A La–Mg defect pair (LaHf–MgHf) in HfZrO4 (#7) (alloy in an ordered configuration) was studied in PBE0 (remark: the host may rearrange around La_Hf–Mg_Hf(+2); the host may rearrange around La_Hf–Mg_Hf(+1)), where its (+/2+) thermodynamic transition level above the valence band edge equals 0.78 eV.
Within hybrid DFT (HSE06), a Dy interstitial (Dy(i)) in B-type Dy2O3 (remark: 4f levels left out) is found to have a (2+/3+) thermodynamic transition level above the valence band edge of 4.59 eV, a (2+/3+) thermodynamic transition level below the conduction band edge of 0.97 eV, a (+/2+) thermodynamic transition level above the valence band edge of 4.91 eV and a (+/2+) thermodynamic transition level below the conduction band edge of 0.65 eV.